Calculated properties

Compound	Case	Method	Remark	Mean length of the stretching bonds [Å]	Cartesian force constant between the bond's two atoms (along the bond) [eV/Å²]	Hydrogen-bond length from H to O [Å]
α-cristobalite SiO2(101) surface with 4.9 single silanol groups per nm²	band of the O-H stretch of hydrogen-bonded OH bonded to Si (one mode per cell) at the reacting site after the step O-H* + Hf(MeCp)2Me(OMe) → O-Hf(MeCp)Me(OMe)* + MeCpH, 1.6 nm² supercell	r2SCAN+rVV10	the product may have lower forms	0.987	37.4	1.70